According to DFT (PBEsol), a substitutional B impurity at the N site (BN) in chromium(III) nitride in I4/mmm, tetragonal (1 out of 16) has a density of states within about 0.4 eV of the Fermi level of 0.665 states/eV per atom, a spin polarisation near the Fermi level of 0.55 %, a net spin moment of the cell of 3.126 μB and a largest spin moment on one atom of 1.863 μB.